Simulation summary

Task: estimate the DFT (r2SCAN) result for AlSiCN [P3m1].
Answer: ab-plane effective electron mass 0.47 m₀ and conduction-band effective mass along c 0.46 m₀

Task: estimate the DFT (r2SCAN) result for Ti₂BN [Cmcm].
Answer: elastic stiffness C11 428 GPa, elastic stiffness C12 164 GPa, elastic stiffness C13 122 GPa, elastic stiffness C22 425 GPa, elastic stiffness C23 120 GPa and elastic stiffness C33 502 GPa

Q: What does r2SCAN+rVV10 give for Pb₇PoBr₁₂ [R3̄]?
A: The E_f is -0.91 eV per atom.

Q: What does DFT (r2SCAN) give for Ca₂CuIn₃ [Cm]?
A: The elastic stiffness C46 is 7.0 GPa.

Q: What does DFT (r2SCAN) give for Rb2K3AtO6 [C2/m]?
A: The distance between the nearest astatine and oxygen atoms is 2.01 Å, the distance between the nearest potassium and oxygen atoms is 2.64 Å and the distance between the nearest rubidium and oxygen atoms is 2.80 Å.

Task: estimate the r2SCAN+rVV10 result for HgPuO2(TeO3)2 [C2/m].
Answer: valence band DOS mass 14 m₀, hole effective density of states (Nv) at room temperature 1.4e+21 per cm³ and energy separation to the next valence band of the same spin 0.00 eV

Task: estimate the r2SCAN+rVV10 result for RbUOBr4 [C2/m].
Answer: Bader partial charge averaged over Rb sites 0.85 e, Bader partial charge averaged over U sites 2.53 e, Bader partial charge averaged over O sites -1.09 e and Bader partial charge averaged over Br sites -0.57 e

Task: estimate the DFT (r2SCAN) result for Sc₂PdSi [P2₁/m].
Answer: volume 18.8 Å³ per atom

Q: What does DFT (r2SCAN) give for Co₂NiPt [Pmm2]?
A: The calculated band-gap energy (incl. SOC) is 0.00 eV.

Q: What does r2SCAN shifted to the HSE06 gap + spin-orbit coupling give for YBi2InO6 [P21/c]?
A: The long-wavelength limit of the optical refractive index n∞ is 2.31, the high-frequency dielectric constant is 5.35, the refractive index at 589 nm is 2.42, the Δn(λ → ∞) is 0.072, the double refraction for 589 nm light is 0.080 and the reciprocal dispersive power is 17.

Task: estimate the r2SCAN+U shifted to the HSE06 gap result for MgFe(CO₃)₂ [P1̄].
Answer: refractive index at 589 nm normal to the ab plane 1.60, refractive index at 589 nm for light polarized at 45° to b 1.82 and n (λ = 589 nm, E at 15° to a) 1.83

Q: What does r2SCAN+rVV10 give for CuUSn₂S₅ [Cmc2₁]?
A: The volume is 23.4 Å³ per atom.

Task: estimate the DFT (r2SCAN) result for CaCu₂In₅ [Immm].
Answer: D(EF) 0.25 per eV per atom

Task: estimate the DFT (r2SCAN) result for ScMgTl₂ [P4/mmm].
Answer: ε″ (interband, 3 eV) 12 and ε″ (interband, 5 eV) 6.3

Task: estimate the DFT (r2SCAN) result for Ni₆AuZnN₂ [Fm3̄m].
Answer: Re εr at 633 nm wavelength 1.2 and imaginary part of the dielectric constant at a wavelength of 633 nm 8.3

Task: estimate the DFT (r2SCAN) result for Cu₅Zn₄ [I4/mmm].
Answer: Cu 3d partial density of states at the Fermi level per eV per Cu atom 0.078 and Zn 3d partial density of states at the Fermi level per eV per Zn atom 0.007